DFT results

AlS (aluminum sulfide) (space group P6_3/mmc, hexagonal) | r2SCAN+rVV10 | E_exfol: 14.6 meV/Å² | exfoliation energy: 40 meV atom⁻¹ | ionization potential (IP) of the isolated layer: 6.40 eV | electron affinity of the monolayer: 4.02 eV
Cu2VS4 (copper vanadium sulfide) (space group P-42m, tetragonal) | r2SCAN+rVV10 | E_exfol: 18.6 meV/Å² | exfoliation energy: 77 meV atom⁻¹ | exfoliation energy E_exf referenced to a more stable stacking sequence: 20.0 meV/Å² | N(EF) of the monolayer: 0.52 per eV per atom | monolayer WF: 6.05 eV
Hg2P2Se6 (space group C2/c, monoclinic) | r2SCAN+rVV10 | E_exfol: 17.1 meV/Å² | exfoliation energy: 64 meV atom⁻¹ | ionization potential (IP) of the isolated layer: 5.95 eV
BiSe2 (bismuth selenide) (space group C2/m, monoclinic) | r2SCAN+rVV10 | E_exfol: 24.3 meV/Å² | exfoliation energy: 141 meV atom⁻¹ | exfoliation energy without layer relaxation: 37.1 meV/Å²
Nb2AsS10 (space group P21212) | r2SCAN+rVV10 | E_exfol: 13.3 meV/Å² | exfoliation energy: 47 meV atom⁻¹ | ionization potential (IP) of the isolated layer: 5.31 eV | electron affinity of the monolayer: 3.86 eV
O3SeZn (space group C2/m, monoclinic) | r2SCAN+rVV10 | E_exfol: 14.3 meV/Å² | exfoliation energy: 31 meV atom⁻¹ | exfoliation energy E_exf referenced to a more stable stacking sequence: 17.6 meV/Å² | ionization potential (IP) of the isolated layer: 5.80 eV
Hf2NbTe2 (hafnium niobium telluride) (space group I4/mmm, tetragonal) | r2SCAN+rVV10 | E_exfol: 29.3 meV/Å² | exfoliation energy: 78 meV atom⁻¹ | N(EF) of the monolayer: 0.45 per eV per atom | monolayer WF: 4.00 eV | vertical distance between the top and bottom atoms of a layer: 5.96 angstrom
In4Se3S (space group Pmn21) | r2SCAN+rVV10 | E_exfol: 11.5 meV/Å² | exfoliation energy: 38 meV atom⁻¹ | exfoliation energy E_exf referenced to a more stable stacking sequence: 26.8 meV/Å² | ionization potential (IP) of the isolated layer: 5.48 eV
TaSe2 (tantalum selenide) (space group C2/m, monoclinic) | r2SCAN+rVV10 | E_exfol: 24.9 meV/Å² | exfoliation energy: 88 meV atom⁻¹ | N(EF) of the monolayer: 0.42 per eV per atom | monolayer WF: 5.03 eV | vertical distance between the top and bottom atoms of a layer: 3.39 angstrom
TlAcI (space group R-3m) | r2SCAN+rVV10 | E_exfol: 11.6 meV/Å² | exfoliation energy: 39 meV atom⁻¹ | ionization potential (IP) of the isolated layer: 4.05 eV
GaRhSe3 (gallium rhodium selenide) (space group P2_1/m, monoclinic) | r2SCAN+rVV10 | E_exfol: 18.4 meV/Å² | exfoliation energy: 44 meV atom⁻¹ | ionization potential (IP) of the isolated layer: 5.80 eV | electron affinity of the monolayer: 4.74 eV
FORh (space group Pmmn, orthorhombic) | r2SCAN+rVV10 | E_exfol: 30.7 meV/Å² | exfoliation energy: 63 meV atom⁻¹ | ionization potential (IP) of the isolated layer: 7.13 eV | electron affinity of the monolayer: 6.41 eV | vertical distance between the top and bottom atoms of a layer: 4.34 angstrom
Np2VCl8 (neptunium vanadium chloride) (space group C2/m, monoclinic) | r2SCAN+U+rVV10 | E_exfol: 12.2 meV/Å² | exfoliation energy: 51 meV atom⁻¹ | exfoliation energy E_exf referenced to a more stable stacking sequence: 13.7 meV/Å²
BrClOV (space group C2, monoclinic) | r2SCAN+U+rVV10 | E_exfol: 14.9 meV/Å² | exfoliation energy: 49 meV atom⁻¹ | ionization potential (IP) of the isolated layer: 7.36 eV | electron affinity of the monolayer: 5.45 eV
ClO2Ta (space group Cmcm, orthorhombic) | r2SCAN+rVV10 | E_exfol: 15.7 meV/Å² | exfoliation energy: 27 meV atom⁻¹ | ionization potential (IP) of the isolated layer: 8.48 eV | electron affinity of the monolayer: 5.59 eV
Ca2NiSi (calcium nickel silicide) (space group R3m, rhombohedral) | r2SCAN+rVV10 | E_exfol: 52.6 meV/Å² | exfoliation energy: 181 meV atom⁻¹ | monolayer WF: 2.99 eV | vertical distance between the top and bottom atoms of a layer: 3.59 angstrom | monolayer strain on release from the crystal: 2.0 %
Ba-Ni-In compound BaNiIn (space group P2_1/m, monoclinic) | r2SCAN+rVV10 | E_exfol: 34.5 meV/Å² | exfoliation energy: 124 meV atom⁻¹ | N(EF) of the monolayer: 0.73 per eV per atom | monolayer WF: 2.19 eV | vertical distance between the top and bottom atoms of a layer: 5.00 angstrom
LaO(NO3) (space group Pcca) | r2SCAN+rVV10 | E_exfol: 29.7 meV/Å² | exfoliation energy: 42 meV atom⁻¹ | ionization potential (IP) of the isolated layer: 8.41 eV | electron affinity of the monolayer: 4.61 eV
MgInF3 (magnesium indium fluoride) (space group C2/m, monoclinic) | r2SCAN+rVV10 | E_exfol: 18.0 meV/Å² | exfoliation energy: 34 meV atom⁻¹ | ionization potential (IP) of the isolated layer: 5.74 eV | electron affinity of the monolayer: 2.38 eV
CSeTa2Te (space group P3m1, trigonal) | r2SCAN+rVV10 | E_exfol: 28.2 meV/Å² | exfoliation energy: 55 meV atom⁻¹ | N(EF) of the monolayer: 0.19 per eV per atom | valence–conduction band overlap in the monolayer: 0.36 eV | work function difference ΔΦ between the two faces of the monolayer: 0.91 eV
AuBS2 (space group C2/c, monoclinic) | r2SCAN+rVV10 | E_exfol: 15.6 meV/Å² | exfoliation energy: 66 meV atom⁻¹ | ionization potential (IP) of the isolated layer: 5.69 eV
CrTe2 (chromium telluride) (space group P-3m1, trigonal) | r2SCAN+rVV10 | E_exfol: 27.5 meV/Å² | exfoliation energy: 117 meV atom⁻¹ | exfoliation energy without layer relaxation: 34.8 meV/Å² | N(EF) of the monolayer: 0.39 per eV per atom | monolayer WF: 5.54 eV
TaHSe2 (space group R3m) | r2SCAN+rVV10 | E_exfol: 21.2 meV/Å² | exfoliation energy: 54 meV atom⁻¹ | ionization potential (IP) of the isolated layer: 6.46 eV
ZrTiS4 (zirconium titanium sulfide) (space group C2/m, monoclinic) | r2SCAN+rVV10 | E_exfol: 19.4 meV/Å² | exfoliation energy: 71 meV atom⁻¹ | ionization potential (IP) of the isolated layer: 6.45 eV | electron affinity of the monolayer: 5.73 eV